DFT results

crystal, symmetry, theory, mean formation energy of a set of vacancies [eV]
Y5Ge6, Cmmm, r2SCAN, 0.56
Hf2Fe3Cu, P6_3/mmc, r2SCAN, 2.44
Sc2CoGeSi, C2/m, r2SCAN, 2.01
La4Ir, I4_1/amd, r2SCAN, 1.67
Y6RuZn5, Cmmm, r2SCAN, 1.43
Fe7Ga, I4/mmm, r2SCAN, 1.75
V5GeSi2, I4/mcm, PBEsol, 1.90
Ti5VFe4, P4/mmm, r2SCAN, 2.18